Computed values

- Co2 Pd1 Pt1 in Cmmm: PBE volume 13.4 Å³ per atom
- D022 VAl3 in I4/mmm, +2.4% biaxial strain in the (001) plane: WC density of states within about 0.2 eV of the Fermi level 0.264 states/eV per atom, mean Fermi velocity 1.903 10⁵ m/s
- ordered NiAs0.5Sb0.5 in P-6m2: PBEsol calculated band gap 0.00 eV
- WSiC2 in P63mc, -1.2% biaxial strain in the (10-10) plane: PBE density of states within about 0.2 eV of the Fermi level 0.455 states/eV per atom, energy relative to the unstrained cell 5.255 meV/atom, mean in-plane stress, positive in tension -5.506 GPa
- Ge1 Ir1 Ru1 Si1 in P21: BLYP energy of formation -0.19 eV per atom
- ordered In0.5Ga0.5AlO3 in R3, biaxially strained by -3.6% in the (10-10) plane: MACE-MPA-0 (machine-learned potential) energy relative to the unstrained cell 30.36 meV/atom, mean in-plane stress, positive in tension -13.91 GPa
- H5 Ti4 in P-42m, biaxially strained by -1.5% in the (001) plane: PBE lattice constant a 4.177 Å, lattice constant c 4.635 Å, density 4.035 g/cm³, mean distance to the nearest neighbour 1.877 Å, shortest distance from Ti to its first shell of neighbours 1.868 Å, longest distance from Ti to its first shell of neighbours 1.914 Å
- GeSiS2Se2 in C2, C2 order with 50% unlike pairs: LDA energy of formation -0.43 eV per atom
- InAlO3 in Imma: LAK (remark: doubtful: it includes the strain energy of another functional's geometry) energy of formation -2.57 eV per atom
- Al2 O6 Pb1 Sn1 in R32, pressurized to 7.5 GPa: PBE (remark: doubtful) density of states within about 0.2 eV of the Fermi level 0.119 states/eV per atom
- Hf1 O6 Sn1 Zn2 in R3: MACE-MPA-0 (machine-learned potential) volume 11.9 Å³ per atom
- Ca1 O2 Te1 Ti1 in P3m1: PBE density of states within about 0.2 eV of the Fermi level 0.244 states/eV per atom
- S1 Si1 Te3 in Cm: rev-vdW-DF2 energy of formation 0.04 eV per atom
- Ni2 Zn1 Zr3 in Fd-3m: PBE net moment 0.00 μB per atom
- Bi1 Li1 O3 in R-3: HSE06@PBE calculated smallest direct gap 2.573 eV [expt.: Bi1 Li1 O3 (Pccn): band gap 1.63 eV]
- C1 N2 Nb3 in Pmmn, -3% equibiaxial strain in (001), other strain components zero: LDA density of states within about 0.4 eV of the Fermi level 0.431 states/eV per atom